Task: estimate the r²SCAN result for gallium-site scandium in ZnInGaO₄ (IGZO) in R3m, No. 160 (ordered approximant, zero net defect charge).
Answer: on-site IFC of Sc (softest axis) 17.6 eV/Å², Sc self-force constant in the principal direction of intermediate stiffness 22.1 eV/Å² and largest eigenvalue of the on-site force-constant matrix of Sc 22.1 eV/Å²

Task: estimate the optB88-vdW//rev-vdW-DF2 result for MoOI₄ on Mo(321) (remark: the same calculation in rev-vdW-DF2 missed its lab check; some starts fell apart, so it may be short-lived).
Answer: adsorption energy (negative values indicate binding) -8.22 eV and formation energy (reference phases: Mo(s), HI(g), H₂O(g), H₂(g)) -9.56 eV

Task: estimate the LAK on r2SCAN geometries result for a Zn atom (bonded to 4 O; 3.59 Å from the defect) at an O vacancy holding two H (charge 0; as two H on metals; the missing O was bonded to 4 In; nearest metals In at 1.9 Å, In at 2.2 Å, In at 2.4 Å, In at 2.4 Å and Ga at 3.4 Å) in amorphous indium gallium zinc oxide with an atomic ratio of In:Ga:Zn = 3:1:2 (remark: such values missed their lab check; a learned potential made the glass).
Answer: C_Q (e²qQ/h) of ⁶⁷Zn -26.6 MHz

Task: estimate the rev-vdW-DF2 result for the band of the umbrella of CH3 bonded to N (4 modes per cell) at the reacting site after the step O-H* + SiMe2(NMe2)2 → O-SiMe(NMe2)2* + CH4 on α-cristobalite SiO2(101) with 4.9 single silanols per nm² (1.6 nm² cell) (remark: such values missed their lab check in r2SCAN+rVV10; the product may have lower forms).
Answer: harmonic band position averaged over modes with intensities as weights 1413 cm⁻¹

Task: estimate the r2SCAN+rVV10 result for polar orthorhombic (Pca21) ZrO2 with Sc on 12.5% of the cation sites and F on 6.25% of the anion sites (stress-free, one quasi-random Zr28Sc4O60F4 cell, uniform polarization reversal through the tetragonal structure).
Answer: average volume per cation in the transition-state structure 33.90 Å³ and calculated bandgap energy (at the transition state) 4.58 eV

Task: estimate the ωB97X-D3(BJ) result for gaseous Al(MeCp)(CH3)2.
Answer: permanent electric dipole moment (μ) 1.22 D

Q: What does r2SCAN ΔSCF on r2SCAN+rVV10 geometries give for an O atom (bonded to Ru, and to Si and Ti of the surface; one of 2 alike) of intact adsorbed RuO4 on bare (001) surface of C54-TiSi₂ (adsorption density 0.64 nm⁻²) (remark: its lab check passed, but had no case like this; the thin slab distorts; the surface is metastable, as it has a lower form; partly dissociated, with a bond stretched by over 18%; at best metastable, as a reacted form is lower; a bond of the surface opens)?
A: The O 1s BE (vs. EF, one-point calibration to experiment) is 530.28 eV.

Q: What does GGA-PBEsol give for monoclinic (P21/c) Hf0.5Zr0.5O2 with Ce on 9.38% of the cation sites (stress-free, one quasi-random Zr15Hf14Ce3O64 cell) (remark: not checked against measurements)?
A: The calculated bandgap energy (counting any defect levels) is 2.16 eV.

Q: What does PBEsol + non-self-consistent spin-orbit coupling on rescaled r2SCAN geometries give for a free-standing (0001) slab, 1.11 nm thick, of MoP (molybdenum monophosphide) in P6̄m2, No. 187 (conduction along [112̄0] at 300 K, ordered array of 5.5 oxygen adatoms per nm² on the upper face of 7 atomic layers ending in molybdenum on both sides) (remark: not checked against measurements)?
A: The conductance per unit width in the ballistic limit is 7.43 G₀/nm, the ballistic conductance normalised to cross-sectional area is 0.521 ×10¹⁵ S/m², the ballistic conductance per unit area relative to bulk is 0.830, the CRTA conductivity divided by the bulk value at identical τ is 0.356 and the ballistic conductance ratio G/G_clean (same crystallographic direction) is 0.773.

Task: estimate the binary-encounter-Bethe (BEB) theory on Hartree-Fock orbitals with an ωB97M-V threshold result for gaseous MoCp(CO)2(NO) (name: dicarbonyl(cyclopentadienyl)(nitrosyl)molybdenum) (remark: not checked against measurements; its ionization threshold is unsure; Hartree-Fock's electronic state may differ from DFT's).
Answer: total electron-impact ionization cross section at 50 eV 21.3 Å², total electron-impact ionization cross section at 70 eV 23.1 Å², total electron-impact ionization cross section at 100 eV 23.0 Å², total electron-impact ionization cross section at 200 eV 18.9 Å², total electron-impact ionization cross section at 500 eV 11.5 Å² and total electron-impact ionization cross section at 1000 eV 7.04 Å²

Q: What does PBEsol ΔSCF on r2SCAN+rVV10 geometries give for an N atom (bonded to 2 C and Mo; accepting an H bond from O; one of 2 alike) of intact adsorbed Mo(NMe2)4 on amorphous Al₂O₃ surface with OH at an areal density of 7.2 nm⁻² (adsorption density 0.90 nm⁻²) (remark: not checked against measurements; one small patch, and a learned potential made the glass; the surface is metastable, as it has a lower form; at best metastable, as a reacted form is lower)?
A: The core-level N 1s binding-energy shift (relative to N bonded to 2 C and Mo in gaseous Mo(NMe2)4) is 0.26 eV.

Task: estimate the harmonic transition-state theory on rev-vdW-DF2 result for the reaction Ti(C2H5)I3* → TiI3* + C2H5* on Al-terminated Al3Ti(110) (remark: this method missed its lab check on barriers; the saddle has no imaginary mode on a rigid slab).
Answer: log10(kf/s⁻¹) at 200 °C 9.4, log10(kf/s⁻¹) at 300 °C 10.1, log10(kf/s⁻¹) at 400 °C 10.6 and base-10 logarithm of the per-site reverse rate constant in s⁻¹ at 300 °C and unit coverages 9.0

Task: estimate the r²SCAN result for a Ga atom (bonded to 5 O; 3.76 Å from the defect) at interstitial H (charge +1; as a hydroxyl; nearest metals Ga at 2.3 Å, Ga at 2.5 Å, Ga at 2.5 Å, In at 2.6 Å and Zn at 3.0 Å) in amorphous In-Ga-Zn oxide (In:Ga:Zn = 2:2:1) (remark: not checked against measurements; a learned potential made the glass; without the cell's charged background, about 0.2 eV higher per unit of positive charge; with the core hole its sign may differ).
Answer: Ga 1s binding energy shift in the initial-state approximation, relative to the Ga mean in the pristine film 0.25 eV and change in the atom's initial-state Ga 1s binding energy on introducing the defect 0.04 eV

Q: What does HSE give for gallium on the nitrogen site in GaN (gallium mononitride) (charge +3, spin 1/2, about Cs symmetry, nucleus: Ga with 2 N at 2.13 Å and 3 Ga at 2.38 to 2.39 Å, part of the defect and with the most spin) (remark: this charge is never the stable one)?
A: The local spin population from Voronoi analysis is 0.328 electrons, the net s-electron spin within the atom's projector augmented-wave sphere is 0.027 electrons, the PAW-sphere p spin population of the atom is 0.210 electrons and the d-orbital spin population in the atom's PAW sphere is 0.004 electrons.

Q: What does r²SCAN give for the Mo-H pair (Mo on Al's site and interstitial H) in Al in Fm-3m (108-site supercell, 4.35 Å apart, sharing 1 host neighbour, H beside 4 Al)?
A: The nearest H–Al separation is 1.84 Å.

Q: What does r2SCAN+rVV10 give for the reaction [C6H6N]* + HfCl4 → Cl* + [C6H6N]HfCl3 at a full inhibitor layer of aniline (bound by aniline + OH* → C6H6N* + H2O; 4.2 per nm²), less one molecule per cell, on a-HfO₂ slab with 6.7 surface OH per nm² (cell footprint 1.19 nm²) (remark: not checked against measurements; one patch of a glass that a learned potential made)?
A: The E(separated products) − E(separated reactants) is 0.19 eV.

Task: estimate the rev-vdW-DF2 result for solid Ta(tBu-amd)2(NtBu)Br (molecular solid, space group P21/c, 4 f.u. per primitive cell, ordered approximation to the disordered crystal).
Answer: average Ta–Br bond length 2.595 Å, average Ta–N bond length 2.139 Å, minimum intermolecular C–H distance 2.75 Å, minimum intermolecular Br–H distance 2.84 Å and nearest H–H distance between neighbouring molecules 2.25 Å

Q: What does GGA-PBEsol give for the [11̄0] step on the (110) surface of RuAl (ruthenium monoaluminide) in Pm3̄m, No. 221 (unreconstructed single-layer step, vicinal (3 3 1̄) surface, terrace width 8.9 Å, second most stable edge termination in PBEsol at mid-range chemical potentials, lowest-coordinated atom Ru (CN 7), deficit of 0.5 Al atoms per period relative to bulk and terraces) (remark: such dipoles came out smaller than the few measured ones)?
A: The step-edge dipole p_step per unit cell along the step (positive if the work function drops) is -0.003 D.

Q: What does RPBE//rev-vdW-DF2 give for decomposition of adsorbed Ru(PF₂)(PF₃) to adsorbed Ru(PF₂) and adsorbed PF₃ on the Ru(0001) surface?
A: The ETS − EIS, with the adsorbed reactant as initial state is 0.22 eV.

Task: estimate the HSE06-D3(BJ)//r2SCAN+rVV10 with a CCSD(T) cluster correction result for the reaction O-H* + MoCl5 → O-MoCl4* + HCl on 4H-SiC(0001) surface with one OH group bonded to each topmost Si (cell footprint 0.98 nm²) (remark: r2SCAN+rVV10 missed its lab check on barriers; a higher saddle may lie on the way; on the hexagonally stacked one of this polytype's two terraces).
Answer: saddle-point energy relative to the isolated reactants 0.17 eV

Task: estimate the PBE0-D4//rev-vdW-DF2 result for the transfer of Mn₂(CO)₁₀ from the crystal to the gas phase (2 formula units per primitive cell of the C2/c molecular crystal) (remark: the same calculation in rev-vdW-DF2 missed its lab check on differences between like compounds).
Answer: static sublimation energy without vibrational contributions 88.2 kJ/mol, heat of sublimation at 298 K 83.4 kJ/mol and dispersion component (D4) of the static energy of sublimation 103.1 kJ/mol

Q: What does rev-vdW-DF2 give for the IrSi(011) surface reaction cyclo[CH(SiH₂)CHCHCHCH]* → cyclo[CH(SiH)CHCHCHCH]* + H* (silicon termination, unit cell with b < a < c) (remark: this method missed its lab check)?
A: The ETS − EIS, with the adsorbed reactant as initial state is 0.22 eV.

Task: estimate the LAK on r2SCAN geometries result for an O atom (bonded to 4 In; 3.14 Å from the defect) at an O vacancy (charge 0; the missing O was bonded to 3 In and 1 Zn; nearest metals In at 1.7 Å, In at 1.9 Å, Zn at 2.2 Å, In at 2.7 Å and In at 3.5 Å) in amorphous indium gallium zinc oxide with an atomic ratio of In:Ga:Zn = 5:1:3 (remark: such values missed their lab check; a learned potential made the glass).
Answer: ¹⁷O quadrupolar coupling constant C_Q 1.20 MHz

Q: What does rev-vdW-DF2 give for Al(N(CH₃)₂)(CH₃)₂ on the Al/Sc-terminated Al₃Sc(111) surface?
A: The shortest adsorbate-surface Al-Al bond length is 2.75 Å, the shortest adsorbate-to-substrate Al–Sc bond distance is 3.00 Å, the shortest adsorbate-to-substrate C–Sc bond distance is 2.75 Å, the shortest adsorbate-to-substrate N–Al bond distance is 2.05 Å, the longest aluminum-carbon bond length in the adsorbate is 2.01 Å and the Al–N bond length in the adsorbate is 1.98 Å.

Task: estimate the r²SCAN result for near-interfacial V_O defect containing 2 added H atoms, a-SiO₂ on a-InGaZnO₄ (a-InGaZnO₄ side of interface 1, d = 3.3 Å) (remark: one site in one model; includes a wider rearrangement of the stack; a lower structure may be missing; the passivant doesn't stay bonded at the defect; an unsure charge correction; not checked against measurements).
Answer: energy gained by binding 2 separate interstitial H atoms from 6.0 Å into a-InGaZnO₄ (positive if bound), EF at the top of the a-InGaZnO₄ valence band -0.60 eV, interstitial-H binding energy (positive if bound) relative to 2 separate H_i 6.0 Å into amorphous InGaZnO₄, Fermi energy at the a-InGaZnO₄ gap center -0.60 eV and binding energy relative to 2 separated H interstitials 6.0 Å deep in amorphous InGaZnO₄ (positive for binding), with the Fermi level at the a-InGaZnO₄ CBM -0.60 eV

Task: estimate the RPBE//r2SCAN+rVV10 result for the etch step (*Si)2(*SiF)CF + HF(g) → (*Si)(*SiF)CHF + *SiF (HF breaking the C-Si back bond; C in place of the reacting Si atom) on F-terminated Si(100)-(2×1) (one F per dimer atom) (computational cell spanning 1.18 nm² in the surface plane) (remark: r2SCAN+rVV10 missed its lab check on barriers).
Answer: activation energy from the adsorbed state 1.74 eV, ΔETS vs. isolated reactants 1.75 eV and back-reaction barrier 2.06 eV

Q: What does ωB97M-V//ωB97X-D3(BJ) give for the gas-phase dissociation GeF4(NCMe) → GeF3(NCMe) + F (NCMe: acetonitrile) (remark: not checked against measurements)?
A: The bond strength (BDE, 0 K) is 5.17 eV.

Q: What does GGA-PBEsol give for the orthorhombic antipolar polymorph of ZrO₂ with Pbca symmetry (lattice-matched to the polar phase's (001) plane under +3% biaxial strain, in its own preferred orientation by energy) (remark: not checked against measurements)?
A: The minimum pseudocubic lattice parameter is 4.894 Å, the intermediate axis length of the pseudocubic unit cell is 5.202 Å and the max(apc, bpc, cpc) is 5.415 Å.

Q: What does HSE06 on r2SCAN geometries give for an O atom (neighbours Zn at 1.97 Å (which has 4 O), Zn at 1.98 Å (4 O), Zn at 2.02 Å (4 O), Zn at 2.05 Å (4 O); 2.67 Å from the defect) at interstitial H (charge 0; as H on metal; nearest metals Zn at 1.7 Å, Zn at 1.8 Å, Zn at 3.0 Å, Zn at 3.2 Å and Zn at 3.3 Å) in amorphous ternary oxide containing gallium and zinc in a mole ratio of 1 to 5 (remark: a learned potential made the glass; this form is never the stable one in HSE06)?
A: The isotropic hyperfine interaction constant of the ¹⁷O nucleus is -15.7 MHz, the ¹⁷O hyperfine principal value (smallest in magnitude) is -2.9 MHz, the ¹⁷O hyperfine principal value (intermediate in magnitude) is -3.1 MHz and the principal value of A(¹⁷O) with the largest magnitude is -41.0 MHz.

Q: What does rev-vdW-DF2 with spin-orbit coupling give for a 3-layer stack of MoSe2 in AbA BcB CbC stacking (sites lettered from the bottom, anions in capitals) (remark: not checked against measurements)?
A: The CBM weight on layer 2 from the bottom is 46 % and the CBM weight on layer 3 from the bottom is 22 %.

Q: What does PBEsol on HSE06 geometries give for a silicon–germanium divacancy in zinc-blende SiGe in F4̄3m, No. 216 (an ordered alloy, charge +1, spin 1/2, about Cs symmetry, nucleus: Si with 4 Ge at 2.40 Å, 11.74 Å from the atom with the most spin)?
A: The local spin population from Voronoi analysis is 0.009 electrons.

Task: estimate the harmonic transition-state theory on RPBE//rev-vdW-DF2 result for the elementary step Al(CH₃)₂* + TiBr₄* → Al(CH₃)₂Br* + TiBr₃* on the Al-terminated (110) surface of γ-TiAl (remark: may include the slab's own magnetism).
Answer: base-10 logarithm of the per-site reverse rate constant in s⁻¹ at 300 °C and unit coverages 9.8